DFT results

Task: estimate the optB88-vdW result for a sheet of Pt3TiTeSe7 in Cm (1 layer).
Answer: calculated minimum direct band gap 0.760 eV

Task: estimate the PBEsol+D3 result for a 2D slab of ordered In0.5Ga0.5Se in P3m1, No. 156 (thickness 1 layer).
Answer: calculated minimum direct band gap 1.637 eV

Task: estimate the HSE03 result for the (001) facet of AgBO2 (silver metaborate) in C2/c, No. 15 (11.4 Å thick film).
Answer: calculated minimum direct band gap 3.179 eV

Q: What does HSE06 give for the (010) surface of Mg3HfTi2N6 in C2/m (9.2 Å film)?
A: The calculated minimum direct band gap is 2.283 eV.

Task: estimate the MS-PBEl result for LaAuO(101) in P4/nmm, No. 129 (7.0 Å thick film).
Answer: calculated minimum direct band gap 1.135 eV

Task: estimate the rev-vdW-DF2 result for the (100) surface of Ba4SbTe2Br in I4/mmm (10.3 Å film).
Answer: calculated minimum direct band gap 0.705 eV

Task: estimate the HSE06 result for RbBaHgBi in F-43m.
Answer: calculated minimum direct band gap 1.389 eV

Q: What does HSE12 give for the (0001) facet of CdO (cadmium monoxide) in P6_3/mmc, No. 194 (7.1 Å thick film)?
A: The calculated minimum direct band gap is 2.126 eV.
As measured, bulk CdO (Fm-3m) has a smallest direct gap of 2.35 eV (295 K).

Q: What does HISS give for the (100) surface of Cs2OsO2Cl4 in I4/mmm (3.6 Å film)?
A: The calculated minimum direct band gap is 4.346 eV.

Task: estimate the EV93 result for Sc4GeO8(110) in C2/m, No. 12 (8.9 Å thick film).
Answer: calculated minimum direct band gap 3.272 eV

Q: What does PBE0@PBE give for a 2D slab of SnSSe in P6_3mc, No. 186 (3 layers thick)?
A: The calculated minimum direct band gap is 2.287 eV.

Q: What does PBEsol+D3 give for a 2D slab of LaH2I in P-3m1, No. 164 (2 layers thick)?
A: The calculated minimum direct band gap is 2.390 eV.

Q: What does GW (G0W0@r²SCAN) give for Ca2H3Br(10-10) in P-3m1, No. 164 (10.0 Å thick film) (remark: doubtful)?
A: The calculated minimum direct band gap is 3.981 eV.

Task: estimate the HSE06 result for the (101) facet of Cu2O (dicopper oxide) in P4_32_12, No. 96 (7.0 Å thick film) (remark: doubtful: the cells may differ in a second way, such as a distortion that only some of them made, so their differences needn't come from the stated change).
Answer: calculated minimum direct band gap 1.915 eV
As measured, bulk Cu2O (Pn-3m) has a band gap of 2.2 eV (direct).

Task: estimate the HSE06 result for SrTe3(100) in P-42_1m, No. 113 (3.9 Å thick film).
Answer: calculated minimum direct band gap 1.734 eV

Q: What does HSE06+D3 give for a 2D slab of BiSb3S2Te4 in Pm, No. 6 (thickness 1 layer)?
A: The calculated minimum direct band gap is 1.490 eV.

Q: What does HSEsol give for Cd2Hg2ZnS5(100) in I-4m2, No. 119 (8.1 Å thick film)?
A: The calculated minimum direct band gap is 2.069 eV.

Task: estimate the HSE06 result for InGa4As2Sb3(11-20) in R3m, No. 160 (8.5 Å thick film).
Answer: calculated minimum direct band gap 1.559 eV

Q: What does LDA give for MgAg2GeS4(100) in I-4, No. 82 (14.1 Å thick film)?
A: The calculated minimum direct band gap is 1.284 eV.

Task: estimate the HSE06 result for CsCl2(010) in C2/m, No. 12 (4.7 Å thick film).
Answer: calculated minimum direct band gap 3.507 eV

Q: What does HISS give for the (11-20) surface of BeCdSSe in P3m1 (9.5 Å film)?
A: The calculated minimum direct band gap is 3.095 eV.

Q: What does HSE12s give for the (010) surface of CsZnAs in C2/m (4.2 Å film)?
A: The calculated minimum direct band gap is 0.755 eV.

Q: What does HSE06+D3 give for a 2D slab of TaMoReSe6 in Cm, No. 8 (2 layers thick)?
A: The calculated minimum direct band gap is 1.468 eV.

Task: estimate the PBEsol result for ordered Ga0.5Al0.5Sb(100) in Pmn2_1, No. 31 (13.0 Å thick film).
Answer: calculated minimum direct band gap 1.137 eV